Simulation summary

Within r²SCAN, ScTiMo2C3 (Cm) is found to have a density of states at the Fermi level of 0.36 per eV per atom.

ordered Hf0.5Zr1.5Sb (#115) was studied in r²SCAN, where its ε″ (interband, 0.5 eV) equals 60, its ε″ (interband, 0.75 eV) equals 32, its ε″ (interband, 1 eV) equals 27, its ε″ (interband, 1.25 eV) equals 23, its ε″ (interband, 1.5 eV) equals 18 and its ε″ (interband, 2 eV) equals 20.

DyZn3 (#62) was studied in r²SCAN (remark: metallic, and in good metals electrons carry most of the heat), where its B/G equals 1.85, its longitudinal wave velocity equals 4.13 km s⁻¹, its speed of sound (transverse waves) equals 2.31 km s⁻¹, its Debye velocity equals 2.58 km s⁻¹, its Debye temperature θ_D equals 293 K and its amorphous limit of the lattice thermal conductivity equals 0.71 W/m·K.

Within r²SCAN, ordered Hf0.2Ti0.8Fe (#123) (remark: metallic, and in good metals electrons carry most of the heat) is found to have a B/G of 1.79, a longitudinal wave velocity of 6.53 km s⁻¹, a speed of sound (transverse waves) of 3.69 km s⁻¹, a Debye velocity of 4.10 km s⁻¹, a Debye temperature θ_D of 517 K and an amorphous limit of the lattice thermal conductivity of 1.4 W/m·K.

Within r²SCAN+U, BaYCoMnO5 (Cm) is found to have a plasma energy ħω_p of 2.33 eV, a Fermi velocity v_F (rms) of 4.97 ×10⁵ m/s, a ρ_0 × λ of 46.7 ×10⁻¹⁶ Ω m², a minimum plasma energy ħω_p of 0.07 eV, a maximum Drude plasma frequency of 2.88 eV and a figure of merit ρλ along the optimal transport axis of 30.9 ×10⁻¹⁶ Ω m².

Sr2RuNbO6 (#87) was studied in r²SCAN, where its formation energy equals -2.69 eV atom⁻¹.

TaPdPt4 (#12) was studied in r²SCAN, where its elastic modulus c11 equals 350 GPa, its elastic modulus c12 equals 228 GPa, its elastic modulus c13 equals 180 GPa, its elastic modulus c22 equals 359 GPa, its elastic modulus c23 equals 219 GPa and its elastic modulus c33 equals 372 GPa.

Within r²SCAN, CoSi64 (P-43m) is found to have a spontaneous magnetization of 0.010 T and a spin polarization P at the Fermi energy of -58 %.

Within r²SCAN, YNi11Si (#12) is found to have a V_zz(Y) of 0.70 ×10²¹ V/m², an Y-site field-gradient asymmetry parameter of 0.62, a V_zz(Si) of -3.50 ×10²¹ V/m² and a Si-site field-gradient asymmetry parameter of 0.18.

Within r²SCAN, SrLaGa (Pnma) is found to have a mean atomic volume of 33.0 Å^3/atom.

PbGa2I2Br2 (#12) was studied in r²SCAN+rVV10, where its hole effective mass at 3° from the c axis equals 0.63 m₀, its b-axis hole mass m_h,b equals 0.87 m₀ and its valence-band hole effective mass at an angle of 3° to the reciprocal axis a* equals 1.5 m₀.

Zr2Pt9Au (#123) was studied in r²SCAN, where its 4d-projected local density of states at the Fermi level per eV per zirconium atom equals 0.23, its 5d-projected local density of states at the Fermi level per eV per platinum atom equals 0.67 and its 5d-projected local density of states at the Fermi level per eV per gold atom equals 0.26.